First-principles data

Compound  Symmetry  System  Functional  Remark  Result
InGaZnO4  P2/m  Hf atom occupying an In lattice site adjacent to a vacant In site (Hf_In–Va_In), ordered cation sublattice, most stable configuration taken separately for each charge state  hybrid DFT (HSE06)  the supercell may bias an open shell's anisotropy; not checked against measurements  dΔE_f/dε for (001) in-plane biaxial strain (positive in tension), q = -1, ε_F = 0 at the VBM 26 meV/%; first derivative of the defect formation energy with respect to tensile strain, [100] uniaxial stress, q = -1, Fermi level pinned at the top of the valence band 22 meV/%
monoclinic ZrO2  -  N atom occupying an O lattice site (N_O), charge +2, spin 1/2, on the O site with 3 Zr at a mean 2.09 Å, about C1 symmetry, nucleus: Zr with 7 O at 2.03 to 2.29 Å, 3.12 Å from the atom with the most spin  PBEsol on HSE06 geometries  the isotropic part is numerically unsure by about 3 MHz; the isotropic part lacks core polarization  ⁹¹Zr Fermi contact term A_iso -20.1 MHz
Cu  Fm-3m  C interstitial migration, p(CH4) = p(H2) = 1 bar, assuming a dilute solution and no compound formation  PBEsol + harmonic transition-state theory on rescaled r2SCAN geometries and vibrations  the same calculation in r2SCAN missed its lab check on diffusivities  log₁₀[Φ/(atoms m⁻¹ s⁻¹)] at 100 °C -35.5; log₁₀[Φ/(atoms m⁻¹ s⁻¹)] at 400 °C -7.0; log₁₀[Φ/(atoms m⁻¹ s⁻¹)] at 800 °C 6.5
amorphous 2:1:1 indium-gallium-zinc oxide  -  Zn atom (bonded to 5 O at 1.85 to 2.49 Å), defect-free quenched configuration #7  HSE06 on r2SCAN geometries  such values missed their lab check; a learned potential made the glass  ⁶⁷Zn C_Q -38.5 MHz
Ba7Al13  P-3m1  r²SCAN geometry  r2SCAN + SOC  -  average Fermi velocity 5.78 ×10⁵ m/s
clean m-HfO2(001)  -  etch step *HfBr2 + HBr(g) → *HfBr2-Br + H (on 1 O) (HBr splitting its H-Br bond; once the site has reacted with 2 HBr), 1.06 nm^2 surface supercell  HSE06-D3(BJ)//r2SCAN+rVV10  not checked against measurements; other bonds change too; the product isn't quite the equation's; the surface is metastable, as it has a lower form  energy change from the separated reactants to the product -1.52 eV
gas-phase dissociation GeCl2(NHMe2)⁺ → GeCl(NHMe2)⁺ + Cl  -  -  ωB97M-V//ωB97X-D3(BJ)  not checked against measurements  dissociation energy at 0 K 1.84 eV
NiSi  Pnma  isolated 0.83 nm thick (010) slab, 5-atomic-layer film with current flowing along [100] at 300 K  RPBE on rescaled r2SCAN geometries  not checked against measurements  G_ball/W (ΔE_F = -0.2 eV) 6.36 G₀/nm; G_ball/W (ΔE_F = -0.1 eV) 5.34 G₀/nm; G_ball/W (ΔE_F = +0.1 eV) 6.03 G₀/nm; G_ball/W (ΔE_F = +0.2 eV) 6.48 G₀/nm
polar orthorhombic HfO2(111) thin film (space group Pca2_1) with copper (111) top and bottom electrodes shorted together  -  thickness 6 cation planes, fcc-Cu strained in plane to the ferroelectric, atomically sharp interfaces, monodomain, polarization with respect to the cubic fluorite phase  PBEsol with a finer k-mesh on r2SCAN+rVV10 geometries  the same calculation in HSE06 missed its lab check; the electrode is strained by up to 6.2%; an electrode reconstructed  n-type Schottky barrier with polarisation pointing away from the interface 1.65 eV; conduction-band offset from the electrode Fermi level (P toward the interface) 1.48 eV; p-type Schottky barrier with polarisation pointing away from the interface 2.71 eV; hole barrier Φ_h at the interface with positive bound polarization charge 2.88 eV
pristine TiN(100)  -  MoOCl4 adsorbed on a full inhibitor layer of acetylacetone (enol) (bound by Hacac → C5H7O2* + ½ H2; 3.4 per nm²), 1.78 nm² supercell, gas pressure 10 Pa  transition-state theory on optB88-vdW//r2SCAN+rVV10  not checked against measurements; each molecule is taken to wait as the bound ion; its electronic state is in doubt; the adsorbed precursor is ionized, so this holds only at about one per cell; with estimated vibrations  log10(θ) at adsorption-desorption equilibrium for the intact molecule, 400 °C, reactions ignored 0.0
Si(111), with one H on each top Si atom  -  etch step (*Si)SiH2(OH) + H2O(g) → *SiH + SiH2(OH)2(g) (H2O breaking the last Si-Si back bond), 1.15 nm² cell  r2SCAN+rVV10  -  Si-O distance at the transition state (a bond that the reaction forms) 1.83 Å; Si-H distance at the transition state (a bond that the reaction forms) 2.27 Å; scissile O–H bond length in the transition structure 1.01 Å; TS bond distance of the Si–Si bond cleaved in the reaction 2.96 Å; TS imaginary frequency (lower bound) 218 cm-1
decomposition of surface-bound CHCHO to surface-bound C2H2 and oxygen adatom on Ru(10-15)  -  -  optB88-vdW//rev-vdW-DF2  the same calculation in rev-vdW-DF2 missed its lab check  barrier height from the adsorbed reactant to the transition state 0.62 eV
α-cristobalite SiO2(101) with 4.9 single silanols per nm²  -  band of the Si-O stretch of OH bonded to Si (mixed with the motion of the slab's own bonds; one mode per cell) at the reacting site after the step O-HfCl3* + N2H4 → O-HfCl2(NHNH2)* + HCl (earlier: HfCl4 binds at O-H and loses Cl as HCl), 1.6 nm² cell  r2SCAN+rVV10  such values missed their lab check in r2SCAN+rVV10; the product may have lower forms  vibrational frequency in the harmonic approximation 960 cm-1; harmonic wavenumber after deuteration (H → D) 953 cm-1
the gas-phase dissociative ionization e⁻ + MgCl(NHMe) → MgCl + NHMe⁺ (rearranged) + 2 e⁻  -  -  B2GP-PLYP-D3(BJ)//ωB97X-D3(BJ)  not checked against measurements  thermodynamic threshold energy at 0 K 9.05 eV
one CO molecule on free-standing monolayer h-BN with a ten-atom hole (two fused rings) whose 8 rim atoms each carry one H  -  at the top of the barrier to passing through, sides of the relaxed defect inequivalent, one called upper  r2SCAN+rVV10  within the noise  harmonic vibrational wavenumber ν̃ of the guest, 4th highest mode, host atoms frozen 86 cm-1; harmonic vibrational wavenumber ν̃ of the guest, 5th highest mode, host atoms frozen 38 cm-1; imaginary frequency along the path in the rigid-sheet approximation 55 cm-1
Pca2_1 Hf0.5Zr0.5O2:(Gd,Ge) with 12.5% Gd and 6.25% Ge on the cation sublattice and 3.12% charge-compensating V_O on the O sublattice  -  zero stress, single Hf13Zr13Gd4Ge2O62 SQS, single domain, axis 1 ∥ long axis, axis 3 ∥ P (fluorite reference)  r2SCAN+rVV10  not checked against measurements  piezoelectric coefficient d33 -1.7 pm/V; piezoelectric coefficient d31 1.3 pm/V; piezoelectric coefficient d32 -1.8 pm/V; piezoelectric coefficient d15 5.9 pm/V; piezoelectric coefficient d24 16.7 pm/V; d33,f (clamped film, along c) -1.92 pm/V
Al–H bond cleavage AlH* → Al* + H* on the Al/Rh-terminated (110) face of RhAl  -  -  rev-vdW-DF2  this method missed its lab check  barrier height from the adsorbed reactant to the transition state 0.34 eV
CH2C* → CHC* + H* on Co/Si-terminated CoSi2(110)  -  -  r2SCAN+rVV10//rev-vdW-DF2  the same calculation in rev-vdW-DF2 missed its lab check  barrier height from the adsorbed reactant to the transition state 0.96 eV
gaseous PhEt  -  name: ethylbenzene  ωB97M-V//ωB97X-D3(BJ)  -  energy change on structural relaxation of the cation after vertical ionization -0.17 eV
amorphous In-Ga-Zn oxide (In:Ga:Zn = 3:1:2)  -  O atom (bonded to 1 In and 2 Zn at 1.92 to 2.05 Å), defect-free, quenched sample 1  r2SCAN with semicore states  such values missed their lab check; a learned potential made the glass  oxygen-17 quadrupolar coupling C_Q 4.55 MHz
hydrogen interstitial (H_i) in amorphous In-Ga oxide with In:Ga = 2:1  -  model 1 (180 atoms/cell), Fermi level at E_C, reservoir ½H2  DD-PBE0  a learned potential made the glass; the activation energy is too high, to judge by measurements  ΔE_f(min) + ΔE_m(long-range) for charge state +1 0.33 eV
AlN with an amorphous structure  -  one H2 molecule  r2SCAN+rVV10  not checked against measurements; a learned potential made the glass; for the intact gas, which may also react with the glass; may be too low, as a cell with no path isn't counted  activation energy for permeation, from the gas phase to the top of the easiest path through the glass (median of 4 cells) 4.16 eV; ZPE-corrected E_a for permeation (energy maximum on the lowest-barrier route through the amorphous solid, relative to the free gaseous permeant, median of 4 cells) 4.41 eV; overall diffusion barrier along the optimal minimum-energy path (MEP) through the glass, referenced to the lowest-energy site (4-cell median) 3.77 eV; diffusion barrier including zero-point energy, from the lowest-energy site to the top of the easiest path through the glass (median over 4 cells) 3.88 eV
electron-impact ion-pair formation from gas-phase GaH2(OH2) giving GaH(OH2)⁺ and H⁻  -  -  CCSD(T)//ωB97X-D3(BJ)  not checked against measurements  thermodynamic threshold energy at 0 K 8.46 eV
the gas-phase reaction Sc(SiMe3)3 → Sc(SiMe3)2 + SiMe3  -  -  a collision-limit estimate on ωB97M-V//PBE0-D3(BJ)  not checked against measurements  upper bound on log10(k∞/s⁻¹) at 200 °C -3.3; upper bound on log10(k∞/s⁻¹) at 300 °C 0.8; upper bound on log10(k∞/s⁻¹) at 400 °C 3.6
trilayer MoSe2–WSe2–WSe2 stacked AbA–BaB–AcA from the bottom up  -  sites labeled bottom to top, uppercase for anions and lowercase for cations, strained to the same lattice parameter  HSE06 on r2SCAN+rVV10 geometries  not checked against measurements  layer 2 character of the conduction-band minimum (bottom layer = 1) 0.00 %; layer 3 character of the conduction-band minimum (bottom layer = 1) 0.00 %
RuAl  Pm-3m  Mg_Al at the unstable stacking fault (USF) of the [001](110) slip system  DFT (r2SCAN)  not checked against measurements; this method probably overstates the magnetism; the straight path's top, though a path that relaxes sideways is lower  segregation energy at the site closest to the fault plane (negative = bound) -0.148 eV; minimum segregation energy among sites near the fault, negative if attractive -0.189 eV
decomposition of surface-bound CHCHO to surface-bound C2H2 and oxygen adatom on Mo(111)  -  -  optB88-vdW//rev-vdW-DF2  not checked against measurements  Δ_rE for separately adsorbed species -1.05 eV
Ge  Fd-3m  V substituting for Ge at the (111) coherent twin boundary, in the q = +1 charge state  r2SCAN (VASP)  not checked against measurements; the charge may not stay on the guest  segregation energy at the site closest to the fault plane (negative = bound) 0.011 eV; minimum segregation energy among sites near the fault, negative if attractive -0.016 eV
Mo substituting for Si at the coincidence interface of tetragonal MoSi2(110) with N-terminated wurtzite AlN(000-1)  -  most stable site, one antisite atom per 0.71 nm², matched at 4:9 surface cells, rotated by 0.1°, AlN strained by -2.8% and -3.1%  DFT (r2SCAN)  an idealized interface, with no sites tried inside the AlN  closest Mo-Si contact of the antisite atom 2.48 Å; nearest-neighbour Mo-Mo distance of the antisite atom 2.68 Å; Bader charge on the Mo antisite atom 0.36 e; Mo antisite Hirshfeld magnetic moment 0.00 μB; Voronoi polyhedron volume, Mo antisite 15.4 Å3
rupture of the Ge–H bond in Ge(GeH3)2F-H (a cluster representing germanium) on reaction with HF2⁻ in aqueous medium  -  1 M etchant, 3 more waters treated explicitly, associative channel  r2SCAN-D4/SMD//B3LYP-D4  this method missed its lab check  free energy of the pre-reaction complex with respect to the isolated reactants at 25 °C 25.4 kJ/mol; ΔG of the adduct intermediate with respect to the separate reactants at 25 °C 22.0 kJ/mol; free energy of the Ge–H cleavage/H-transfer transition state TS2 at 25 °C relative to the reactants at infinite separation 100.1 kJ/mol; free energy of the product complex with respect to the isolated reactants at 25 °C -7.5 kJ/mol
polar orthorhombic (Pca21) ZrO2 with Er on 12.5% of the cation sites and compensating vacancies on 3.12% of the O sites  -  stress-free, one quasi-random Zr28Er4O62 cell  r2SCAN+rVV10  a more distorted form of the stress-free polar phase is lower  unit-cell volume per cation site 34.64 Å3; mean polar shift of the anions from ideal fluorite positions 0.247 Å
amorphous In-Zn-O (In:Zn = 2:1) containing one interstitial O2 molecule  -  charge 0, as a triplet O2 molecule, with O bonded to Zn at 2.33 Å, and O bonded to Zn at 2.35 Å  DFT (r2SCAN)  a learned potential made the glass  oxygen–oxygen bond length 1.222 Å; highest harmonic wavenumber of the defect with the host atoms frozen 1438 cm-1; average Bader charge of those O atoms -0.11 e